## Ag$_{2}$CoAl$_{3}$ (P4/mmm)
LDA results
net magnetic moment μ: 0.1 μB per atom

## NpF$_{3}$ (P6$_{3}$/m)
r2SCAN+SOC results
net magnetic moment μ: 1.0 μB per atom

## Lu$_{6}$MnAs$_{2}$ (P-62m)
r2SCAN results
net magnetic moment μ: 0.1 μB per atom

## LaFe2Ge (P63/mmc)
r2SCAN+SOC results
net magnetic moment μ: 1.1 μB per atom